First-principles data

## amorphous Si3N4 with 4.3 NH2 and 4.3 NH per 100 Å² of surface, reaction C4H11O3Si* + H2 → Si(nBu)(OH)3 + H* at a full inhibitor layer of butyltrihydroxysilane (bound by Si(nBu)(OH)3 + NH2* → SiC4H11O3* + NH3; 3.4 per nm²), simulation cell cross-section 1.16 nm²
optB88-vdW//r2SCAN+rVV10 results
remark: r2SCAN+rVV10 missed its lab check on layers' densities and losses; its edge-sharing tetrahedra may be unusually reactive; one patch of a glass that a learned potential made; the slab has a lower form
activation barrier (from the adsorbed state): 2.92 eV
transition-state energy (relative to the separated reactants): 2.85 eV
reaction energy (from the separated reactants to the adsorbed products): 1.26 eV
reaction energy (from the separated reactants to the separated products): 2.67 eV
desorption energy of the gaseous product: 1.41 eV

## Si(110) surface with each topmost Si atom capped by one hydrogen atom, reaction Si3H8 → SiH(SiH3)2* + H* (opening one of the surface's Si-Si bonds), simulation cell cross-section 1.25 nm²
optB88-vdW//r2SCAN+rVV10 results
remark: r2SCAN+rVV10 missed its lab check on barriers
activation barrier (from the adsorbed state): 2.54 eV
transition-state energy (relative to the separated reactants): 2.05 eV

## clean Ru(10-10), reaction Hf(NMe2)4 → C8H23HfN4* + H* (by C-H scission; Hf(NMe2)4 = tetrakis(dimethylamido)hafnium) at a full inhibitor layer of (dimethylamino)trimethylsilane (bound by SiMe3(NMe2) → SiC5H14N* + ½ H2; 2.2 per nm²), less one molecule per cell,, simulation cell cross-section 0.92 nm²
r2SCAN+rVV10 results
remark: not checked against measurements; crowded by its periodic images; its electronic state is in doubt; r2SCAN+rVV10's magnetism here may be an artefact
activation barrier (from the adsorbed state): 0.44 eV

## clean Co(0001), reaction Ru(chd)(CO)3 → Ru(chd)(CO)2* + CO* (Ru(chd)(CO)3 = tricarbonyl(1,3-cyclohexadiene)ruthenium), simulation cell cross-section 0.84 nm²
optB88-vdW//r2SCAN+rVV10 results
remark: r2SCAN+rVV10 missed its lab check on barriers; a lower path may exist; a structure isn't fully relaxed
activation barrier (from the adsorbed state): 0.08 eV
transition-state energy (relative to the separated reactants): -2.34 eV

## TiN(111), with a full layer of O in the places of the next N, and H on one O in three, carrying the product of O-H* + CoCp2 → O-Co(C5H5)* + CpH, reaction Co(C5H5)* + H2 → CoH(C5H5)* + H* (with that H on an atom that held the fragment), simulation cell cross-section 0.93 nm²
r2SCAN+rVV10 results
remark: not checked against measurements; the precursor's own reaction is doubtful; the reference surface isn't in its lowest form
activation barrier (from the adsorbed state): 0.41 eV
transition-state energy (relative to the separated reactants): 0.31 eV
reaction energy (from the separated reactants to the adsorbed products): 0.15 eV

## amorphous HfO2 with 6.7 OH per nm², reaction O-H* + Si(nPr)Cl3 → O-Si(nPr)Cl2* + HCl (Si(nPr)Cl3 = trichloro(propyl)silane), 1.19 nm² cell
r2SCAN+rVV10 results
remark: this method missed its lab check on barriers; a higher saddle may lie on the way; includes a rearrangement of the surface; one patch of a glass that a learned potential made; other bonds change too; the saddle may be that of another motion
activation barrier (from the adsorbed state): 0.42 eV

## Si0.5Ge0.5(100)-(2×1), with one H on each dimer atom, reaction Si-H* + Hf(NEtMe)4 → Si-Hf(NEtMe)3* + HNEtMe (Hf(NEtMe)4 = tetrakis(ethylmethylamido)hafnium), 1.22 nm² cell
rev-vdW-DF2//r2SCAN+rVV10 results
remark: r2SCAN+rVV10 missed its lab check on barriers; crowded by its periodic images; one random arrangement of the alloy
activation barrier (from the adsorbed state): 0.54 eV

## amorphous SiO2 with 4.1 OH/nm², reaction C4H7O2* + H2 → nPrCOOH + H* at a full inhibitor layer of butanoic acid (bound by nPrCOOH + OH* → C4H7O2* + H2O; 3.4 per nm²), simulation cell cross-section 1.45 nm²
ωB97M-V//r2SCAN+rVV10 results
remark: r2SCAN+rVV10 missed its lab check on layers' densities and losses; a lower path may exist; one patch of a glass that a learned potential made; the saddle covers only part of the step; the slab has a lower form
activation barrier (from the adsorbed state): 1.69 eV
transition-state energy (relative to the separated reactants): 1.56 eV

## bare Cu(111), reaction [C6H5N]H* + Cu(hfac)2 → [C6H5N]Cu(hfac)* + Hhfac (Cu(hfac)2 = bis(hexafluoroacetylacetonato)copper) at a full inhibitor layer of aniline (bound by aniline → C6H6N* + ½ H2; 5.4 per nm²), 1.48 nm² cell
optB88-vdW//r2SCAN+rVV10 results
remark: not checked against measurements; a lower path may exist; crowded by its periodic images; from a constrained structure, not a true saddle
activation barrier (from the adsorbed state): 6.42 eV

## clean Mo(110), reaction [C4H9S]* + Ta(NtBu)(NMe2)3 → NMe2* + [C4H9S]Ta(NtBu)(NMe2)2 (Ta(NtBu)(NMe2)3 = (tert-butylimido)tris(dimethylamido)tantalum) at a full inhibitor layer of butanethiol (bound by BuSH → C4H9S* + ½ H2; 5.9 per nm²), less one molecule per cell,, simulation cell cross-section 1.54 nm²
r2SCAN+rVV10 results
remark: not checked against measurements; a structure isn't fully relaxed; a surface atom is drawn up, over an unknown barrier; from a constrained structure, not a true saddle; its electronic state is in doubt
activation barrier (from the adsorbed state): 6.62 eV

## W(110) surface covered by half a monolayer of oxygen on triply coordinated sites in a (2×1) pattern, reaction C3H9Si* → CH3* + C2H6Si* at a full inhibitor layer of (dimethylamino)trimethylsilane (bound by SiMe3(NMe2) → SiC3H9* + C2H6N*; 1.2 per nm²), simulation cell cross-section 1.70 nm²
optB88-vdW//r2SCAN+rVV10 results
remark: r2SCAN+rVV10 missed its lab check on layers' densities and losses
activation barrier: 1.88 eV

## O-Ru(EtCp)*-modified a-Al2O3 (7.2 OH per square nanometre), the chemisorbed product of O-H* + Ru(EtCp)(NC4H4) → O-Ru(EtCp)* + pyrrole, reaction Ru(EtCp)* + H2 → RuH* + EtCpH, simulation cell cross-section 1.11 nm²
ωB97M-V//r2SCAN+rVV10 results
remark: not checked against measurements; from a constrained structure, not a true saddle; one patch of a glass that a learned potential made; the precursor's own reaction is doubtful; the reference surface relaxed to a lower form; the slab has a lower form
activation barrier (from the adsorbed state): 0.97 eV
transition-state energy (relative to the separated reactants): 0.67 eV

## NiSi(010) without adsorbates, in the Pnma convention that takes b as the shortest axis, reaction C5H14NSi* → CH2* + C4H12NSi* at a full inhibitor layer of (dimethylamino)trimethylsilane (bound by SiMe3(NMe2) → SiC5H14N* + ½ H2; 0.9 per nm²), simulation cell cross-section 1.13 nm²
RPBE//r2SCAN+rVV10 results
remark: r2SCAN+rVV10 missed its lab check on layers' densities and losses; the slab has a lower form
activation barrier: 2.15 eV

## pristine cubic TaN(100), distorted, reaction Ru(EtCp)(dmpd) → Ru(EtCp)* + dmpd* (Ru(EtCp)(dmpd) = (2,4-dimethylpentadienyl)(ethylcyclopentadienyl)ruthenium), simulation cell cross-section 1.54 nm²
optB88-vdW//r2SCAN+rVV10 results
remark: r2SCAN+rVV10 missed its lab check on barriers; a higher saddle may lie on the way; a structure isn't fully relaxed; an unconfirmed saddle; crowded by its periodic images; its electronic state is in doubt; the adsorbed molecule has a nearly broken bond; the ideal slab's distortion is peculiar to this cell
activation barrier (from the adsorbed state): 1.83 eV

## Ge(100)-2×1:H, with a single H on every dimer atom, reaction Ge-H* + PH2(tBu) → Ge-PH(tBu)* + H2 (PH2(tBu) = (tert-butyl)phosphine), simulation cell cross-section 1.28 nm²
ωB97M-V//r2SCAN+rVV10 results
remark: r2SCAN+rVV10 missed its lab check on barriers
activation barrier (from the adsorbed state): 2.44 eV
transition-state energy (relative to the separated reactants): 1.99 eV

## pristine (100) surface of TiC, reaction Ru(EtCp)2 → C14H17Ru* + H* (by C-H scission; Ru(EtCp)2 = bis(ethylcyclopentadienyl)ruthenium), simulation cell cross-section 1.21 nm²
r2SCAN+rVV10 results
remark: this method missed its lab check on barriers; crowded by its periodic images
activation barrier (from the adsorbed state): 0.97 eV
transition-state energy (relative to the separated reactants): -0.02 eV